First-principles data

SOGGA11 run on InNb3 (P4/mmm), Ga(In) center, site fraction 1/8 finished: density of states within about 0.4 eV of the Fermi level = 0.649 states/eV per atom
rev-vdW-DF2 run on Pd2P (Cmc21) finished: density of states within about 0.4 eV of the Fermi level = 0.341 states/eV per atom
DFT (PBEsol) run on FeLa2Ge4 (Amm2) finished: density of states within about 0.4 eV of the Fermi level = 0.680 states/eV per atom, spin polarisation near the Fermi level = -19.60 %, largest spin moment on one atom = 1.385 μB
hybrid DFT (HSE06) run on In4BaSb2 (C2/m), neutral V(In) center (6-fold site), 28-atom supercell (remark: doubtful: the average over energy may be far from the value at the Fermi level itself, and can even change the other way) finished: density of states within about 0.4 eV of the Fermi level = 0.307 states/eV per atom
HISS run on WTaN2 (P3m1), Se(N) center (next to 4 W), with 6.25% selenium (remark: doubtful: the cells may differ in a second way, such as a distortion that only some of them made, so their differences needn't come from the stated change) finished: density of states within about 0.4 eV of the Fermi level = 0.242 states/eV per atom
BEEF-vdW run on Sn3In5Au2Cu2 (Fmm2) finished: density of states within about 0.4 eV of the Fermi level = 0.344 states/eV per atom
r²SCAN+D3(BJ)-ATM run on Al3Ca2Se6 (C2/m) finished: density of states within about 0.4 eV of the Fermi level = 0.350 states/eV per atom
DFT (r2SCAN) run on PdRhAg (P2/m) finished: density of states within about 0.4 eV of the Fermi level = 1.228 states/eV per atom